## SnSi4Ge5 [#8], uniaxially strained by +2.4% along [001]
DFT-PBEsol results
V/N: 23.0 Å³ per atom

## CoAl4 [#166]
EAM (force field) results
remark: doubtful: it relaxed to a cell whose proportions differ from the given one's by over 8%
V/N: 15.5 Å³ per atom

## SnSiC2 [#156], under biaxial strain of -2.25% in the (0001) plane
MACE-MPA-0 (machine-learned potential) results
V/N: 13.1 Å³ per atom

## AlIn5As6 [Cm], +1% uniaxial strain along [010]
PET-OMAD-S (machine-learned potential) results
V/N: 27.4 Å³ per atom

## LaFeSi [#129]
DFT-PBEsol results
V/N: 19.2 Å³ per atom

## AgCuAl2 [#25], uniaxially strained by +4.5% along [001]
MACE-MPA-0 (machine-learned potential) results
V/N: 15.4 Å³ per atom

## GaAl5Sb6 [Cm]
PET-MAD-S 1.6 (machine-learned potential) results
V/N: 29.5 Å³ per atom

## Fe2Mn [#139]
MEAM (force field) results
V/N: 12.0 Å³ per atom